First-principles data

TiHf2NbO8 (C2/m), neutral V_O (next to 1 Hf, 1 Nb and 1 Ti), relative to the pure elements, supercell of 36 atoms
functional: LDA
defect formation energy: 6.49 eV

Y2ScInN4 (R-3m), (11-20) face, d_slab = 5.0 Å
functional: LDA
ionisation energy: 3.58 eV

Pd7Ga3 (C2/m), (010) face, d_slab = 8.2 Å
functional: GGA-PBE
D(E) averaged from about 0.2 eV below to about 0.2 eV above E_F: 0.433 states/eV per atom

Au2O3 (Fdd2), (010) surface, 9.6 Å film
functional: HSE06@PBE
theoretical smallest direct gap: 1.367 eV

MnSb, thin (11-20)-oriented layer, around 8 Å in thickness
functional: GGA-PBEsol
cell parameter a: 5.447 Å
unit cell dimension b: 6.912 Å
⟨d_NN⟩: 2.651 Å
vertical distance between the top and bottom atoms: 6.202 Å

m-ZrO2, (001) face, d_slab = 7.8 Å
functional: LDA
ionisation energy: 7.48 eV

MgGeSSe (R3m), neutral V_Se, 28-site supercell
functional: GGA-PBE
mean outward displacement of first-shell atoms from the defect site: -0.089 Å
displacement d_max of the most displaced host atom: 0.455 Å

TiSiO4 (P2/c), (001) face, d_slab = 8.9 Å
functional: r²SCAN
remark: doubtful: it includes the strain energy of another functional's geometry
specific surface energy: 1.34 J m⁻²

ordered Ga0.5Al0.5As (P3m1)
functional: GGA-PBE
remark: doubtful: it includes the strain energy of another functional's geometry
E_f: -0.40 eV atom⁻¹

Sn3Se3S2O, nanosheet
functional: PET-OMat-S (machine-learned potential)
enthalpy of mixing from the two-dimensional end members Sn3Se4S2 and Sn3S2O4 of the same structure type: 39.53 meV per atom

RuMnO4 (Cmmm), (010) face, d_slab = 12.8 Å
functional: GGA-PBE
remark: doubtful
vacuum work function: 6.04 eV

FeGa (Pm-3m), (110) surface, 8.1 Å film
functional: GGA-PBEsol
specific surface energy: 1.48 J m⁻²